First-principles data

We ran PET-OMat-S (machine-learned potential) on CoNiB2 (space group Pmn21) (-1.5% uniaxial strain along [100]) and found that its E_strained − E_unstrained is 1.524 meV/atom and its uniaxial stress σ (positive in tension) is -4.051 GPa.
We ran PBE on hexagonal Zn4InGaO7 (space group P63/mmc) ((0001) in-plane biaxial strain of +2.4%, no out-of-plane cell relaxation) and found that its E_strained − E_unstrained is 13.38 meV/atom and its half-trace of the in-plane stress tensor (compression negative) is 6.872 GPa.
We ran GFN1-xTB (tight binding) on trigonal ordered Si0.5Ge0.5 (space group P3m1) (biaxially strained by -3% in the (11-20) plane) and found that its E_strained − E_unstrained is 19.45 meV/atom and its half-trace of the in-plane stress tensor (compression negative) is -4.358 GPa.
We ran SevenNet-l3i5 (machine-learned potential) on monoclinic ordered Cd1.5Mg0.5SnO4 (space group Pm) (biaxially strained by +1% in the (100) plane) and found that its E_strained − E_unstrained is 1.643 meV/atom and its half-trace of the in-plane stress tensor (compression negative) is 2.029 GPa.
We ran MEAM (force field) on monoclinic Co3Pd (space group C2/m) ((001) in-plane biaxial strain of +1.5%, no out-of-plane cell relaxation) and found that its E_strained − E_unstrained is 10.94 meV/atom and its half-trace of the in-plane stress tensor (compression negative) is 9.061 GPa.
We ran PBE on trigonal K2NaCl3 (space group P-3m1) (biaxially strained by +1.2% in the (0001) plane) and found that its E_strained − E_unstrained is 0.453 meV/atom and its half-trace of the in-plane stress tensor (compression negative) is 0.354 GPa.
When rhombohedral ordered AlP0.5As0.5 (space group R3m) (+2.4% [0001]/[1-100] shear strain) is calculated with PBEsol, the E_strained − E_unstrained is 1.427 meV/atom and the τ_shear is 0.876 GPa.
We ran non-SCC DFTB (tight binding) on α-quartz SiO2 (space group P3221) (-1% uniaxial strain along [11-20]) and found that its E_strained − E_unstrained is 0.241 meV/atom and its uniaxial stress σ (positive in tension) is -0.634 GPa.
We ran PBE on In4AlP5 (space group R3m) (-1% biaxial strain in the (0001) plane) and found that its E_strained − E_unstrained is 2.341 meV/atom and its half-trace of the in-plane stress tensor (compression negative) is -1.415 GPa.
We ran MACE-MPA-0+D3(BJ) (machine-learned potential) on trigonal ordered MoS1.5Se0.5 (space group P3m1) (-0.5% [1-100] uniaxial strain) and found that its E_strained − E_unstrained is 0.371 meV/atom and its uniaxial stress σ (positive in tension) is -1.294 GPa.
When SnGeSiN4 (space group Pm) (-0.5% biaxial strain in the (100) plane) is calculated with SevenNet-l3i5 (machine-learned potential), the E_strained − E_unstrained is 0.474 meV/atom and the half-trace of the in-plane stress tensor (compression negative) is -1.123 GPa.
We ran PET-OMat-S (machine-learned potential) on KLiSe (space group P4/nmm) (+1.6% uniaxial strain along [100], other dimensions held) and found that its E_strained − E_unstrained is 0.919 meV/atom and its uniaxial stress σ (positive in tension) is 0.733 GPa.
We ran LDA on rhombohedral KNbO3 (+2% strain along the [0001] axis, no transverse cell relaxation) and found that its E_strained − E_unstrained is 3.774 meV/atom and its uniaxial stress σ (positive in tension) is 4.778 GPa.
We ran PBE+D3 on tetragonal ordered Cd0.5Zn0.5S (space group P-4m2) (-4.5% [100] uniaxial strain) and found that its E_strained − E_unstrained is 10.67 meV/atom and its uniaxial stress σ (positive in tension) is -3.398 GPa.
When orthorhombic CrW3C2N2 (space group Fmm2) (biaxially strained by +2.4% in the (001) plane) is calculated with PBEsol (remark: doubtful), the E_strained − E_unstrained is 30.38 meV/atom.
When orthorhombic FeSeS (space group Pmn21) (biaxially strained by +1.2% in the (100) plane) is calculated with PET-OMAD-S (machine-learned potential), the E_strained − E_unstrained is 4.149 meV/atom and the half-trace of the in-plane stress tensor (compression negative) is 3.645 GPa.
When rhombohedral Bi2TeI (space group R-3m) (biaxially strained by -0.75% in the (0001) plane) is calculated with PBE+D3(BJ), the E_strained − E_unstrained is 0.569 meV/atom and the half-trace of the in-plane stress tensor (compression negative) is -0.341 GPa.
When trigonal Ti3Ta2Nb3C4 (space group P3m1) (biaxially strained by +2.4% in the (0001) plane) is calculated with PET-OMAD-S (machine-learned potential), the E_strained − E_unstrained is 17.92 meV/atom and the half-trace of the in-plane stress tensor (compression negative) is 8.667 GPa.
When Ta (space group Im-3m) (+1.5% biaxial strain in the (110) plane) is calculated with spline MEAM (force field), the E_strained − E_unstrained is 8.182 meV/atom and the half-trace of the in-plane stress tensor (compression negative) is 4.597 GPa.
We ran MACE-MPA-0 (machine-learned potential) on δ-HfN ((001) in-plane biaxial strain of +3%, no out-of-plane cell relaxation) and found that its E_strained − E_unstrained is 38.77 meV/atom and its half-trace of the in-plane stress tensor (compression negative) is 16.22 GPa.
We ran SevenNet-0 (machine-learned potential) on CaCuP (space group P63/mmc) (+0.5% biaxial strain in the (0001) plane) and found that its E_strained − E_unstrained is 0.524 meV/atom and its half-trace of the in-plane stress tensor (compression negative) is 0.896 GPa.
When hexagonal Hf2S (space group P63/mmc) (biaxially strained by -2.4% in the (0001) plane) is calculated with SevenNet-l3i5 (machine-learned potential), the E_strained − E_unstrained is 12.56 meV/atom and the half-trace of the in-plane stress tensor (compression negative) is -4.215 GPa.
We ran PBEsol on orthorhombic ordered HfSn0.5Ge0.5O4 (space group Immm) (+2.4% [100] uniaxial strain) and found that its E_strained − E_unstrained is 6.958 meV/atom and its uniaxial stress σ (positive in tension) is 8.044 GPa.
We ran MS2 on a sheet of AlSb (uniaxial ΔL/L_0 = +1.5% along the in-plane direction orthogonal to a shortest lattice vector) (remark: doubtful) and found that its E_strained − E_unstrained is -0.913 meV/atom.